Computed values

NiSeO4 (space group Cmcm) by Boltzmann equation in r2SCAN+U (remark: without scattering by spins) → lattice thermal conductivity anisotropy κ_max/κ_min at 300 K (r2SCAN+U, BTE) 1.43, minimum over directions of the lattice thermal conductivity κ_l at 300 K from Boltzmann transport using r2SCAN with a Hubbard U correction 9.27 W/(m·K), mean phonon thermal conductivity κ_ph at 300 K calculated using r2SCAN with a Hubbard U correction 10.9 W/(m·K)
La5Te7 (space group C2/m) by r2SCAN+rVV10 → magnetic moment per atom 0.0 Bohr magnetons per atom
Fe2PdAl2B2 (space group Cmmm) by r2SCAN → G 110 GPa, Young's modulus 279 GPa
InSiS3 (space group P-31m) by an independent-particle absorption spectrum (r2SCAN+rVV10, shifted to HSE06's gap) → calculated absorption onset offset E_onset − E_g 0.82 eV, birefringence value (Δn) at λ = 589 nm 0.245, n(589 nm) 2.72
Tb4O4S3 (space group Amm2), gap: own, wavelength: 589, thickness: 500 by r2SCAN with independent particles and r2SCANh's gap → spread in the absorption edge across light polarizations 0.58 eV, absorption coefficient at 589 nm 0.00 per μm, maximum theoretical power conversion efficiency (PCE) of a solar absorber layer 500 nm thick 0.5 %, high-frequency dielectric constant ε_∞ in the independent-particle approximation 5.34, ν_d 15.4
In3Se4 (space group Fd-3m) by r2SCAN → ΔE_f -0.6 eV per atom
GdGa(111) surface (space group Cmcm) by r2SCAN → surface energy 1.1 J m-2
Dy2MnTcO6 (space group P21/c), temperature: 300 by r2SCAN+U (remark: without scattering by spins) → phonon thermal conductivity κ_ph in the direction where it is highest, from the Boltzmann equation with r2SCAN+U at 300 K 2.97 W/(m·K), κ_l,avg (300 K, isotopically pure, BTE, r²SCAN+U) 2.83 W/(m·K), κ_L along a at 300 K (BTE, r2SCAN+U) 2.83 W/(m·K), b-axis κ_L at 300 K from the phonon BTE with r2SCAN+U 2.97 W/(m·K), κ_ph ∥ c (300 K, BTE, r2SCAN with Hubbard U) 2.68 W/(m·K)
LaAgIn5 (space group P4/mmm) by r2SCAN+rVV10 → ΔE_f -0.4 eV per atom
WMo2(115) surface (space group Fmmm) by r2SCAN → surface energy 3.4 J m-2
RbRuF6 (space group R-3m) by r2SCAN → density ρ 3.85 g cm⁻³, formation energy with respect to competing phases -168 meV atom⁻¹, atomization energy per atom 3.93 eV per atom
YTa3O9 (space group P2_1/m) by HSE06 → calculated minimum direct band gap 5.09 eV
NdCu4Be (space group P-6m2) by r2SCAN (remark: 4f levels left out) → calculated band gap 0.0 eV
1T-ZrTe2 (space group P-3m1) by r2SCAN, intrinsic part, bands filled at 300 K → σ_SH (r2SCAN, spin ∥ spin current) 45 ħ/e S/cm, σ_SH (r2SCAN) -44 ħ/e S/cm
Mn3As (space group Cmcm), j: 1.0, double counting: fixed, bands: r2scan, kelvin: 600 by r2SCAN+DMFT at 600 K with J = 1 eV and a fixed double counting, paramagnetic, with an assumed rate for phonons → paramagnetic-state electrical resistivity at 600 K from dynamical mean-field theory 275 micro-ohm cm, thermopower S (DMFT, PM phase, 600 K) -12.9 μV K⁻¹
Ca3GaN3 (space group P2_1/c) by r2SCAN → ΔE_f -0.9 eV per atom